1. CsKGeS3 (C2/m): r2SCAN+rVV10 hole effective mass along [010] 2.7 m0, m* of holes at 14° from the normal to (001) 4.0 m0, effective hole mass along a direction 14° from the a axis 7.9 m0
2. HfAu3 (Pmmn): r2SCAN C$_{44}$ 67.3 GPa, C$_{55}$ 42.3 GPa, C$_{66}$ 40.3 GPa